Simulation summary

Ga3AlO6 (Cm), -1% biaxial strain in the (001) plane; GFN1-xTB (tight binding); cell volume per atom: 10.9 A^3/atom
WGeSi (Cm), +0.8% uniaxial strain along [001]; PET-OMat-S (machine-learned potential); cell volume per atom: 14.6 A^3/atom